DFT results

Task: estimate the vdW-DF2 result for a neutral Mo vacancy (site 1 of 4) in Nb₃Mo₁₃ [Pm-3m] (supercell size: 32 atoms) (remark: doubtful).
Answer: DOS near EF (about ±0.4 eV) 0.705 states/eV per atom

Q: What does r²SCAN give for the (100) surface of SrMgAgSn2 [I-4m2] (11.5 Å film)?
A: The WF is 3.7 eV.

Q: What does GGA-PBEsol give for Zn substituting for Cu in TaPtCu4 [F-43m] (1 in 16)?
A: The DOS near EF (about ±0.4 eV) is 0.415 states/eV per atom.

Task: estimate the r²SCAN result for the (100) surface of LaIrGe2Si [I4mm] (8.8 Å film).
Answer: specific surface energy 1.1 J/m^2